Computed values

| compound | space group | functional | result |
|---|---|---|---|
| BaBr2·2H2O | No. 15 | GW (G0W0 from r2SCAN) | computed direct gap Eg^dir 7.22 eV; Z_VBM 0.81; quasiparticle weight at the conduction band minimum 0.86; computed electronic band gap Eg with SOC included 7.08 eV; computed min. direct gap (incl. SOC) 7.08 eV |
| SrHfS3 | No. 11 | DFT (r2SCAN) | formation energy -2.03 eV atom⁻¹ |
| Na3Ca3OsO8 | R-3m | DFT (r2SCAN) | fully spin-polarised energy range at the top of the valence band 0.73 eV; CBM offset between the two spin channels 0.33 eV |
| CaPd3Te | No. 11 | DFT (r2SCAN) | dNN(Pd–Te) 2.61 Å; dNN(Ca–Pd) 2.86 Å |